We ran HSE06 on a Se substitutional on Sb (SeSb) (site 1 of 2) in monoclinic ordered ZnSnAs<sub>0.5</sub>Sb<sub>1.5</sub> in C2 (1 of 12 replaced) (remark: doubtful: it includes the strain energy of another functional's geometry) and found that its substitution energy E<sub>sub</sub> is 0.02 eV.